Calculations on In3O4 in I41/amd with r2SCAN yield a mean density of states in a window of roughly ±0.4 eV centred on EF of 0.191 states/eV per atom.

With TM, we obtain for MnCr3Al4B4 in Cm a mean density of states in a window of roughly ±0.4 eV centred on EF of 0.567 states/eV per atom.

With SCAN, we obtain for Ta6PdPt in Pm-3 (remark: doubtful: the average over energy may be far from the value at the Fermi level itself, and can even change the other way) a mean density of states in a window of roughly ±0.4 eV centred on EF of 0.902 states/eV per atom.

Calculations on CaLaGaSi in Amm2 with r2SCAN yield a mean density of states in a window of roughly ±0.4 eV centred on EF of 0.453 states/eV per atom.

Calculations on Ag7In in Fm-3m with N12 yield a mean density of states in a window of roughly ±0.4 eV centred on EF of 0.244 states/eV per atom.

With PBEsol+SOC, we obtain for a neutral U-site vacancy in UIrSi3 in I4mm (25-atom cell) (remark: doubtful) a mean density of states in a window of roughly ±0.4 eV centred on EF of 1.040 states/eV per atom, a total spin moment per cell of 5.316 Bohr magnetons, a largest local magnetic moment (spin contribution) of 1.271 Bohr magnetons and a maximum absolute local orbital moment of 1.820 Bohr magnetons.

Calculations on a neutral Fe-site vacancy in Ta6VFe in I4/mmm (32-atom cell) with HSE06 yield a mean density of states in a window of roughly ±0.4 eV centred on EF of 0.842 states/eV per atom.

Calculations on a neutral Sb-site vacancy (next to 2 Pd) in Ca2Pd3Sb4 in I4/mmm (36-atom cell) with TASK yield a mean density of states in a window of roughly ±0.4 eV centred on EF of 0.359 states/eV per atom.

With r2SCAN, we obtain for In substituting for Mg (13-fold site) in Mg6PtGa2 in P31m (1 in 36) a mean density of states in a window of roughly ±0.4 eV centred on EF of 0.337 states/eV per atom.

With PBEsol, we obtain for Ge at the Ga position in AuZn4Ga in P4/mmm (1 in 4) a mean density of states in a window of roughly ±0.4 eV centred on EF of 0.238 states/eV per atom.

Calculations on Y3Cu2Ga7 in R-3m with r2SCAN+SOC yield a mean density of states in a window of roughly ±0.4 eV centred on EF of 0.316 states/eV per atom.

Calculations on Ag at the In position (5-fold site) in Ba2Mg4In3Ga in C222 (1 in 9) with SOGGA yield a mean density of states in a window of roughly ±0.4 eV centred on EF of 0.613 states/eV per atom.